Within r2SCAN with semicore states, an O atom (bonded to 3 In and 1 Zn at 2.06 to 2.30 Å) (the lower in coupling of 2 such) in a-InGaZnO4 obtained at a quenching rate of 270 K ps⁻¹ (defect-free, quenched sample 4) (remark: such values missed their lab check; a learned potential made the glass; the sign means little, as η is near 1) is found to have an oxygen-17 quadrupolar coupling C_Q of 1.85 MHz.